Computed values

beta-tin(II) tetraborate / a calculation of effective masses (r²SCAN on HSE06's structure, without spin-orbit coupling) / splitting between the top two valence bands at the VBM: 0.34 eV
HgGa2S2 in #166 / DFT-r2SCAN / splitting between the top two valence bands at the VBM: 2.46 eV
ZnAl2GeN4 in #31 / a calculation of effective masses (r²SCAN on HSE06's structure, without spin-orbit coupling) / splitting between the top two valence bands at the VBM: 0.06 eV
Cu2CdSiS4 in #31 / a calculation of effective masses (r²SCAN on HSE06+D3's structure, without spin-orbit coupling) / splitting between the top two valence bands at the VBM: 0.15 eV
Bi2Se2S in #166 / DFT-r2SCAN / splitting between the top two valence bands at the VBM: 1.37 eV
Na2ZnPtO4 in #13 / a calculation of effective masses (r²SCAN on HSE06's structure, without spin-orbit coupling) / splitting between the top two valence bands at the VBM: 0.37 eV
cadmium orthostannate (Cd2SnO4) in #55 / a calculation of effective masses (r²SCAN on HSE06's structure, without spin-orbit coupling) / splitting between the top two valence bands at the VBM: 0.02 eV
Cd3TeS2 in #43 / a calculation of effective masses (r²SCAN on HSE06's structure, without spin-orbit coupling) / splitting between the top two valence bands at the VBM: 0.08 eV
Ca3Al3N5 in #2 / a calculation of effective masses (r²SCAN on HSE06's structure, without spin-orbit coupling) / splitting between the top two valence bands at the VBM: 0.38 eV
PbHgO2 in #166 / DFT-r2SCAN / splitting between the top two valence bands at the VBM: 2.01 eV
LaLu3S6 in #11 / a calculation of effective masses (r²SCAN on HSE06's structure, without spin-orbit coupling) / splitting between the top two valence bands at the VBM: 0.46 eV
CaSn4Te5 in R-3m / DFT-r2SCAN / splitting between the top two valence bands at the VBM: 0.79 eV
β-lead monoxide in #57 / DFT-r2SCAN / splitting between the top two valence bands at the VBM: 0.39 eV
GeSiS4 in #82 / a calculation of effective masses (r²SCAN on HSE06's structure, without spin-orbit coupling) / splitting between the top two valence bands at the VBM: 0.55 eV
CaAl2SiN4 in #121 / a calculation of effective masses (r²SCAN on HSE06's structure, without spin-orbit coupling) / splitting between the top two valence bands at the VBM: 0.52 eV
LiTl3O2 in #12 / DFT-r2SCAN / splitting between the top two valence bands at the VBM: 0.71 eV
SnIrSe in #61 / DFT-r2SCAN / splitting between the top two valence bands at the VBM: 0.35 eV
K2ZnTiO4 in #29 / a calculation of effective masses (r²SCAN on HSE06's structure, without spin-orbit coupling) / splitting between the top two valence bands at the VBM: 0.02 eV
HgP2 in P63/mmc / DFT-r2SCAN / splitting between the top two valence bands at the VBM: 0.72 eV
Mg5SeS4 in I4/mmm / a calculation of effective masses (r²SCAN on HSE06's structure, without spin-orbit coupling) / splitting between the top two valence bands at the VBM: 0.00 eV
wurtzite-stannite Cu2HgSiS4 / a calculation of effective masses (r²SCAN on HSE06+D3's structure, without spin-orbit coupling) / splitting between the top two valence bands at the VBM: 0.12 eV
Ho12Si5S28 in P1 / a calculation of effective masses (r²SCAN on HSE06's structure, without spin-orbit coupling) / splitting between the top two valence bands at the VBM: 0.10 eV
AgBiO2 in #11 / DFT-r2SCAN / splitting between the top two valence bands at the VBM: 0.61 eV
CaBi2Se4 in #166 / DFT-r2SCAN / splitting between the top two valence bands at the VBM: 1.08 eV